DFT results

Compound, Case, Theory, Remark, ¹⁷O QCC (C_Q) [MHz], η (EFG)
amorphous InGaZnO4 (cooled at 3 K/ps), "O atom (bonded to 2 In, 1 Ga and 1 Zn at 1.88 to 2.26 Å), defect-free, quenched sample 2", DFT-r2SCAN, such values missed their lab check; a learned potential made the glass, -2.98, 0.63